Computed values

Calculations on the gas-phase reaction WO(OEt)4 → WO(OEt)3 + OEt with PBE0-D3(BJ) yield a W-O bond distance to the departing ligand in the reactant complex of 1.907 Å, a sum of Wiberg-Mayer bond orders to the leaving ligand of 0.81, a relaxed force constant of the cleaved bond, before cleavage of 329 N/m, a total Bader charge of the departing ligand in the reactant complex of -0.56 e and an electronic bond dissociation energy without fragment relaxation of 448 kJ mol⁻¹.